HISS run on interstitial H atom close to the interface of HfO2/SiO2 with Si0.75Ge0.25(001) pseudomorphically strained to Si, 0.6 Å into the Si0.75Ge0.25 from interface 1, the upper (001) face of Si0.75Ge0.25 against SiO2, bonded to 2 Si at charge +1, bonded to 1 Si at charge -1 (remark: one site in one model; a metastable level in HSE06; the same calculation in HSE06 missed its lab check) finished: +1/0 CTL relative to the Si0.75Ge0.25 VBM = 0.90 eV
HISS run on interstitial O near the interface of SiO2 on Si0.75Ge0.25(110) strained to Si, 1.8 Å into the Si0.75Ge0.25 from interface 1, bonded to 2 Si at charge 0, bonded to 2 Si at charge -2 (remark: one site in one model; one charge is only metastable; the same calculation in HSE06 missed its lab check) finished: 0/-1 CTL relative to the Si0.75Ge0.25 VBM = 2.88 eV, 0/-2 CTL relative to the Si0.75Ge0.25 VBM = 2.29 eV, -1/-2 CTL relative to the Si0.75Ge0.25 VBM = 1.70 eV
hybrid DFT (HSE06) run on C on Si's site with added H near the interface of pseudomorphic Si0.75Ge0.25 on Si(001), 3.4 angstroms inside the Si0.75Ge0.25 from interface 1 (remark: one site in one model; this method missed its lab check) finished: 0/-1 CTL relative to the Si0.75Ge0.25 VBM = 0.78 eV